First-principles data

LAK + Landauer transport gives the Σ3 (111) symmetric tilt grain boundary about the [1-10] axis in CsCl-type RuAl, with Ti substituting for Al (boundary loaded with 1.62 solute atoms per nm²) (remark: the same calculation in r2SCAN missed its lab check on pure metals' clean boundaries; the solute hardly binds there; the solute's site lies off the boundary plane; may not be converged) a specific resistance added to the clean boundary's of 0.020 fΩ m², a specific resistance of 1.55 fΩ m², a mean electron reflection probability of 68.2 % and a Landauer conductance per area of 0.4409 ×10¹⁵ S/m².
PW6B95-D3(BJ)//ωB97X-D3(BJ) predicts that the gas-phase silylation Ru(C2H5)Cp(CO)2 + SiH2Cl2 → Ru(SiHCl2)Cp(CO)2 + C2H6 (remark: not checked against measurements) has a reaction enthalpy at 298 K of -158.4 kJ/mol.
r²SCAN predicts that an H atom (of a hydroxyl; nearest O at 0.978 and 2.08 Å; its O has In at 2.15 Å (which has 5 O), In at 2.34 Å (6 O), In at 2.52 Å (5 O)) at interstitial H (charge +1; as a hydroxyl; nearest metals In at 2.6 Å, In at 2.7 Å, In at 2.8 Å, In at 2.9 Å and Ga at 3.1 Å) in non-crystalline In–Ga–Zn oxide with [In]:[Ga]:[Zn] = 4:2:3 (remark: such values missed their lab check, which had only other elements; a learned potential made the glass) has a quadrupole coupling C_Q of ²H of 0.260 MHz and a field-gradient asymmetry η of 0.06.
r2SCAN+rVV10 predicts that a substrate-free alpha-Al₂O₃ film (R-3c corundum) with (0001) orientation and 7 layers of cations (subsurface-doped with 1 Y for Al per 78 Å² cell (second cation layer), 2×2, clean, cell for indices 4.8 × 4.8 × 13.0 Å) (remark: not checked against measurements) has a mean change on doping in the bond vectors of cation layer 7 (counted from the face near the dopants) of 0.00 Å.